With r2SCAN+rVV10 with HSE06 band edges, we obtain for Pd(111) on ScPO4(100) (zircon structure) an E_c − E_F at the interface of 2.67 eV.

With r2SCAN with HSE06 band edges, we obtain for the Hf5Si3/Si(100) metal-semiconductor junction, with segregated Te (remark: this method failed its lab check) an E_c − E_F at the interface of 0.27 eV and an E_F − E_v at the interface of 0.85 eV.